HSE06 gives a (100) slab of CdSe (Pmmn, #59) (4.3 Å film) a mean distance to the nearest neighbour of 2.589 Å, a distance between the film's outermost nuclei of 2.598 Å and a shortest distance between two atoms of 2.585 Å.
r2SCAN gives a (010) slab of Hf₃Ti₂TaN₆ (C2/m, #12) (14.0 Å film) a mean distance to the nearest neighbour of 2.129 Å, a distance between the film's outermost nuclei of 12.42 Å and a shortest distance between two atoms of 2.014 Å.
PBEsol predicts that a thin film exposing the (100) face of NbRh₅ (about 8 Å thick, with Mo for the outermost Nb) has a mean distance to the nearest neighbour of 2.580 Å, a height between the outermost atoms of 5.664 Å and a distance from a replaced site to the nearest atom of the rest of the film of 2.531 Å.
r2SCAN+D3(BJ) predicts that a free-standing 2D crystal of BiTeSe₄ (P2/m, #10) (1 layer) has a mean distance to the nearest neighbour of 2.804 Å, a height between the outermost atoms of 3.439 Å, a lattice constant a of 3.923 Å and a lattice constant b of 6.794 Å.
r2SCAN gives a (110) slab of AgInSn (F-43m, #216) (7.0 Å film) a mean distance to the nearest neighbour of 2.852 Å, a distance between the film's outermost nuclei of 4.814 Å and a shortest distance between two atoms of 2.813 Å.
PBEsol gives the (11-20) surface of BaIrNiCu (R3m) (4.2 Å film) a mean distance to the nearest neighbour of 2.501 Å, a distance between the film's outermost nuclei of 2.415 Å and a shortest distance between two atoms of 2.285 Å.
HSE06 gives a (110) slab of perite PbBiO₂Cl (10.2 Å film) a mean distance to the nearest neighbour of 2.363 Å, a distance between the film's outermost nuclei of 8.605 Å and a shortest distance between two atoms of 2.146 Å.
PBEsol gives a (110) slab of MnFeGa (I4mm, #107) (9.2 Å film) (remark: doubtful) a mean distance to the nearest neighbour of 2.387 Å, a distance between the film's outermost nuclei of 7.962 Å and a shortest distance between two atoms of 2.327 Å.
r2SCAN predicts that a (110) slab of MgAuIn (F-43m, #216) (9.1 Å film) has a mean distance to the nearest neighbour of 2.734 Å, a distance between the film's outermost nuclei of 7.075 Å and a shortest distance between two atoms of 2.708 Å.
r2SCAN gives a (110) slab of CoCu₈ (I4/mmm, #139) (10.6 Å film) a mean distance to the nearest neighbour of 2.503 Å, a distance between the film's outermost nuclei of 8.852 Å and a shortest distance between two atoms of 2.484 Å.
HSE06 predicts that a (100) slab of Rh2O3(II)-type Ga₂O₃ (14.7 Å film) has a mean distance to the nearest neighbour of 1.909 Å, a distance between the film's outermost nuclei of 13.18 Å and a shortest distance between two atoms of 1.842 Å.
r2SCAN predicts that a (10-10) slab of Pd₅Ni (R32, #155) (8.1 Å film) has a mean distance to the nearest neighbour of 2.588 Å, a distance between the film's outermost nuclei of 6.756 Å and a shortest distance between two atoms of 2.463 Å.
r2SCAN gives the (10-10) surface of delafossite AgInO2 (R-3m) (4.7 Å film) a mean distance to the nearest neighbour of 2.049 Å, a distance between the film's outermost nuclei of 3.973 Å and a shortest distance between two atoms of 1.932 Å.
r2SCAN predicts that the (110) surface of Hf3TiIn (Cmcm) (8.1 Å film) has a mean distance to the nearest neighbour of 2.901 Å, a distance between the film's outermost nuclei of 7.514 Å and a shortest distance between two atoms of 2.824 Å.
r2SCAN predicts that a (001) slab of ZrTiSi (I4/mmm, #139) (14.7 Å film) has a mean distance to the nearest neighbour of 2.700 Å, a distance between the film's outermost nuclei of 12.29 Å and a shortest distance between two atoms of 2.663 Å.
r2SCAN gives a (110) slab of LaYNiCu (Amm2, #38) (8.5 Å film) a mean distance to the nearest neighbour of 2.620 Å, a distance between the film's outermost nuclei of 8.642 Å and a shortest distance between two atoms of 2.318 Å.
rVV10 predicts that a free-standing 2D crystal of MnCoSe₂ (P-4m2, #115) (3 layers) (remark: doubtful) has a mean distance to the nearest neighbour of 2.387 Å, a height between the outermost atoms of 14.10 Å and a mean spacing of the layers of 5.583 Å.
HSE06 predicts that a (110) slab of Cu₂SiS₃ (Cmc2₁, #36) (10.9 Å film) has a mean distance to the nearest neighbour of 2.152 Å, a distance between the film's outermost nuclei of 9.702 Å and a shortest distance between two atoms of 2.042 Å.
r2SCAN gives a (100) slab of Hf₈Si (I4/mmm, #139) (18.6 Å film) a mean distance to the nearest neighbour of 2.986 Å, a distance between the film's outermost nuclei of 16.94 Å and a shortest distance between two atoms of 2.744 Å.
rVV10 predicts that a thin film exposing the (100) face of Pb₂SnS₃ (about 8 Å thick ({110} on the underlying cubic axes), with Cd for the outermost Pb) has a mean distance to the nearest neighbour of 2.672 Å, a height between the outermost atoms of 7.189 Å and a distance from a replaced site to the nearest atom of the rest of the film of 2.587 Å.
PBEsol predicts that a (110) slab of MgMnRhPt (F-43m, #216) (6.5 Å film) has a mean distance to the nearest neighbour of 2.584 Å, a distance between the film's outermost nuclei of 4.909 Å and a shortest distance between two atoms of 2.526 Å.
PBEsol gives a thin film exposing the (11-20) face of Ni₃GeSi (about 8 Å thick (on the ordered crystal's own axes), with V for the outermost Ge) a mean distance to the nearest neighbour of 2.296 Å, a height between the outermost atoms of 6.082 Å and a distance from a replaced site to the nearest atom of the rest of the film of 2.380 Å.
r2SCAN predicts that a (100) slab of LaPt₂B₂C (I4/mmm, #139) (5.8 Å film) has a mean distance to the nearest neighbour of 1.923 Å, a distance between the film's outermost nuclei of 3.994 Å and a shortest distance between two atoms of 1.466 Å.
HSE06 predicts that a (100) slab of CaInO₂Cl (C2/m, #12) (10.8 Å film) has a mean distance to the nearest neighbour of 2.257 Å, a distance between the film's outermost nuclei of 9.367 Å and a shortest distance between two atoms of 2.071 Å.
PBEsol gives a thin film exposing the (11-20) face of SrCuAs (about 8 Å thick (on the ordered crystal's own axes), with P for the outermost As) a mean distance to the nearest neighbour of 2.489 Å, a height between the outermost atoms of 6.245 Å and a distance from a replaced site to the nearest atom of the rest of the film of 2.194 Å.
PBEsol predicts that the (110) surface of MnCoPtGa (F-43m) (4.2 Å film) has a mean distance to the nearest neighbour of 2.492 Å, a distance between the film's outermost nuclei of 2.408 Å and a shortest distance between two atoms of 2.453 Å.
r2SCAN gives a (101) slab of V₈Mo (I4/mmm, #139) (5.6 Å film) a mean distance to the nearest neighbour of 2.442 Å, a distance between the film's outermost nuclei of 4.386 Å and a shortest distance between two atoms of 2.420 Å.
r2SCAN predicts that a (10-10) slab of BaCu₂Si (P6₃/mmc, #194) (10.7 Å film) has a mean distance to the nearest neighbour of 2.550 Å, a distance between the film's outermost nuclei of 9.745 Å and a shortest distance between two atoms of 2.335 Å.
r2SCAN gives the (110) surface of Cu2HgGeS2Se2 (Fmm2) (11.2 Å film) a mean distance to the nearest neighbour of 2.318 Å, a distance between the film's outermost nuclei of 11.00 Å and a shortest distance between two atoms of 2.170 Å.
r2SCAN predicts that a (11-20) slab of Ba₂PtGa (R3m, #160) (9.0 Å film) has a mean distance to the nearest neighbour of 2.832 Å, a distance between the film's outermost nuclei of 6.921 Å and a shortest distance between two atoms of 2.473 Å.
PBEsol predicts that a thin film exposing the (11-20) face of FrLuS₂ (about 8 Å thick (on the ordered crystal's own axes), with Rb for the outermost Fr) has a mean distance to the nearest neighbour of 2.779 Å, a height between the outermost atoms of 6.483 Å and a distance from a replaced site to the nearest atom of the rest of the film of 3.599 Å.
r2SCAN predicts that the (0001) surface of Ag3Sn (P63/mmc) (9.5 Å film) has a mean distance to the nearest neighbour of 2.930 Å, a distance between the film's outermost nuclei of 7.307 Å and a shortest distance between two atoms of 2.913 Å.